Simulation summary

Task: estimate the PET-OMAD-S (machine-learned potential) result for Ba$_2$ZrTiO$_6$ (P4mm, #99) (+1% biaxial strain parallel to (001)).
Answer: energy relative to the unstrained cell 2.619 meV/atom and mean in-plane stress, positive in tension 3.034 GPa

Task: estimate the r²SCAN+D3(BJ) result for SnGeSe$_4$ (P-3m1, #164) (+2% biaxial strain parallel to (0001), zero out-of-plane strain).
Answer: energy relative to the unstrained cell 8.619 meV/atom and mean in-plane stress, positive in tension 2.767 GPa

Task: estimate the CHGNet 0.3.0+D3(BJ) (machine-learned potential) result for InSb-I (uniaxially strained by +1.6% along [111]).
Answer: energy relative to the unstrained cell -0.101 meV/atom and uniaxial stress, positive in tension -0.047 GPa

Q: What does GGA-PBEsol give for Mg$_5$In$_2$ (C2/m, #12) (+2% biaxial strain parallel to (100)) (remark: doubtful)?
A: The energy relative to the unstrained cell is 3.879 meV/atom.

Q: What does LDA give for In$_4$Ga$_2$P$_3$Sb$_3$ (Cm, #8) (-1.6% biaxial strain parallel to (001))?
A: The energy relative to the unstrained cell is 4.349 meV/atom and the mean in-plane stress, positive in tension is -1.627 GPa.

Task: estimate the GFN1-xTB (tight binding) result for In$_5$GaAlN$_7$ (R3m, #160) (-2.4% biaxial strain parallel to (0001)).
Answer: energy relative to the unstrained cell 8.803 meV/atom and mean in-plane stress, positive in tension -3.686 GPa

Task: estimate the SevenNet-0 (machine-learned potential) result for AuFeTe$_2$ (Cm, #8) (uniaxially strained by +3% along [100]) (remark: doubtful).
Answer: energy relative to the unstrained cell 1.944 meV/atom and uniaxial stress, positive in tension 0.749 GPa

Task: estimate the rigid-ion Morse (force field) result for TiSi$_2$O$_6$ (C222, #21) (-0.75% biaxial strain parallel to (100)).
Answer: energy relative to the unstrained cell 0.940 meV/atom and mean in-plane stress, positive in tension -1.296 GPa

Q: What does GGA-PBE give for SnSi2Ge3 (Imm2) (+2.4% biaxial strain in the (001) plane)?
A: The energy relative to the unstrained cell is 9.720 meV/atom and the mean in-plane stress, positive in tension is 2.532 GPa.

Q: What does PBE+D4 give for S (P3$_1$21, #152) (+2.4% biaxial strain parallel to (11-20), zero out-of-plane strain)?
A: The energy relative to the unstrained cell is 7.122 meV/atom and the mean in-plane stress, positive in tension is 1.993 GPa.

Q: What does GGA-PBEsol give for 4H-Ge (+2% biaxial strain parallel to (0001))?
A: The energy relative to the unstrained cell is 8.737 meV/atom and the mean in-plane stress, positive in tension is 2.991 GPa.

Q: What does CHGNet 0.3.0 (machine-learned potential) give for Ta$_2$O$_5$ (Cmmm, #65) (uniaxially strained by -1% along [010])?
A: The energy relative to the unstrained cell is 0.958 meV/atom and the uniaxial stress, positive in tension is -2.112 GPa.

Task: estimate the GGA-PBEsol result for SnSiO$_4$ (Cmmm, #65) (-3% biaxial strain parallel to (001), zero out-of-plane strain).
Answer: energy relative to the unstrained cell 33.75 meV/atom and mean in-plane stress, positive in tension -19.04 GPa

Q: What does PET-OMat-S (machine-learned potential) give for Zr$_6$CN$_5$ (P2/m, #10) (uniaxially strained by +2.4% along [100])?
A: The energy relative to the unstrained cell is 6.962 meV/atom and the uniaxial stress, positive in tension is 7.591 GPa.

Q: What does LDA give for SnPbSi$_2$Ge$_4$ (I-4, #82) (+2% biaxial strain parallel to (001), zero out-of-plane strain)?
A: The energy relative to the unstrained cell is 8.873 meV/atom and the mean in-plane stress, positive in tension is 2.748 GPa.

Task: estimate the SevenNet-l3i5 (machine-learned potential) result for β-Si3N4 (P63/m) (+0.8% uniaxial strain along [0001]).
Answer: energy relative to the unstrained cell 0.957 meV/atom and uniaxial stress, positive in tension 3.593 GPa

Q: What does r²SCAN+D3(BJ)-ATM give for SnSSe (P2/m, #10) (uniaxially strained by +2% along [001])?
A: The energy relative to the unstrained cell is 3.286 meV/atom and the uniaxial stress, positive in tension is 2.096 GPa.

Q: What does rigid-ion Morse (force field) give for GeSi3O8 (P321) (+2% biaxial strain in the (0001) plane) (remark: doubtful)?
A: The energy relative to the unstrained cell is 6.170 meV/atom and the mean in-plane stress, positive in tension is 2.640 GPa.

Task: estimate the SevenNet-l3i5 (machine-learned potential) result for Ba$_2$HfPbO$_6$ (P4/mmm, #123) (uniaxially strained by +3% along [100]).
Answer: energy relative to the unstrained cell 8.620 meV/atom and uniaxial stress, positive in tension 5.685 GPa

Q: What does PET-OMAD-S (machine-learned potential) give for MgZnO$_2$ (P3m1, #156) (+1% biaxial strain parallel to (0001))?
A: The energy relative to the unstrained cell is 1.359 meV/atom and the mean in-plane stress, positive in tension is 1.808 GPa.

Q: What does rSCAN give for cubic perovskite KTaO$_3$ (-2% biaxial strain parallel to (001))?
A: The energy relative to the unstrained cell is 18.24 meV/atom and the mean in-plane stress, positive in tension is -11.67 GPa.

Q: What does GGA-PBEsol give for a 2D sheet of WTe$_2$ (in-plane uniaxial ε = +1.6%, ⊥ shortest lattice translation, other dimensions kept constant)?
A: The energy relative to the unstrained cell is 2.447 meV/atom and the uniaxial stress, positive in tension is 1.479 N/m.

Task: estimate the Tersoff (force field) result for Ge$_3$Si (R3m, #160) (+3.6% [0001]/[11-20] shear strain).
Answer: energy relative to the unstrained cell 4.630 meV/atom and shear stress 1.867 GPa

Task: estimate the PET-OMAD-S+D3(BJ) (machine-learned potential) result for Cs$_2$PbSnI$_6$ (Pmc2$_1$, #26) (-0.75% biaxial strain parallel to (001)).
Answer: energy relative to the unstrained cell 0.313 meV/atom and mean in-plane stress, positive in tension -0.171 GPa

Task: estimate the GGA-PBE result for TaNbP2 (Imm2) (+1% biaxial strain in the (100) plane).
Answer: energy relative to the unstrained cell 3.197 meV/atom and mean in-plane stress, positive in tension 3.090 GPa

Q: What does rev-vdW-DF2 give for Ge$_2$Sb$_2$Te$_5$ (Cm, #8) (+3% biaxial strain parallel to (001), zero out-of-plane strain) (remark: doubtful)?
A: The energy relative to the unstrained cell is 15.28 meV/atom.

Q: What does GGA-PBE give for GeSiO$_4$ (P2$_1$, #4) (-0.75% biaxial strain parallel to (001))?
A: The energy relative to the unstrained cell is 0.501 meV/atom and the mean in-plane stress, positive in tension is -0.393 GPa.

Q: What does PET-MAD-S 1.6+D3(BJ) (machine-learned potential) give for rock salt AlN (-3% biaxial strain parallel to (001))?
A: The energy relative to the unstrained cell is 23.81 meV/atom and the mean in-plane stress, positive in tension is -16.90 GPa.

Q: What does MACE-MPA-0 (machine-learned potential) give for PtNiGeSi (Pmn2$_1$, #31) (+2.25% biaxial strain parallel to (100), zero out-of-plane strain)?
A: The energy relative to the unstrained cell is 13.26 meV/atom and the mean in-plane stress, positive in tension is 6.112 GPa.

Q: What does GGA-PBEsol give for 2H-AgCoO$_2$ (P6$_3$/mmc, #194) (+1.5% biaxial strain parallel to (0001))?
A: The energy relative to the unstrained cell is 4.972 meV/atom and the mean in-plane stress, positive in tension is 4.820 GPa.

Task: estimate the PET-OMat-S (machine-learned potential) result for Sc$_4$GeAlC$_2$ (P-6m2, #187) (uniaxially strained by +3% along [0001]).
Answer: energy relative to the unstrained cell 8.548 meV/atom and uniaxial stress, positive in tension 5.257 GPa

Task: estimate the GGA-PBE result for KMoS2 (P-1) (+2% uniaxial strain along [100], other dimensions held).
Answer: energy relative to the unstrained cell 3.533 meV/atom and uniaxial stress, positive in tension 2.776 GPa